{"compound": "Ca5S6Sr (010) surface", "space_group": "C2/m", "system": "12.1 Å thick layer", "method": "r²SCAN+D3(BJ)-ATM", "surface energy γ [J m-2]": 1.18}
{"compound": "S5TeZn6 (100) surface", "space_group": "C2", "system": "5.8 Å thick layer", "method": "r²SCAN+D3(BJ)-ATM", "surface energy γ [J m-2]": 0.67}
{"compound": "AgCa5 (110) surface", "space_group": "P4/mmm", "system": "10.6 Å thick layer", "method": "HISS", "remark": "doubtful: it includes the strain energy of another functional's geometry", "surface energy γ [J m-2]": 0.49}
{"compound": "BiInSn (110) surface", "space_group": "F-43m", "system": "5.2 Å thick layer", "method": "PBEsol", "surface energy γ [J m-2]": 0.31}
{"compound": "TiIrPdCu", "space_group": "F-43m", "system": "(110) surface, 6.4 Å film", "method": "r2SCAN", "surface energy γ [J m-2]": 2.04}
{"compound": "ordered K1.5Na1.5Bi (11-20) surface", "space_group": "P3m1", "system": "11.3 Å thick layer", "method": "PBEsol", "surface energy γ [J m-2]": 0.29}
{"compound": "C2NbTi (110) surface", "space_group": "P4/mmm", "system": "6.6 Å thick layer", "method": "optB88-vdW", "remark": "doubtful: it includes the strain energy of another functional's geometry", "surface energy γ [J m-2]": 1.72}
{"compound": "Cd5S2Se3", "space_group": "I-4m2", "system": "(100) surface, 8.5 Å film", "method": "SCAN+rVV10", "remark": "doubtful: it includes the strain energy of another functional's geometry", "surface energy γ [J m-2]": 0.47}